[r2SCAN] BeZn3SSe3 in Cm: ⟨d⟩ from the Be site to its 4 NNs = 2.256 Å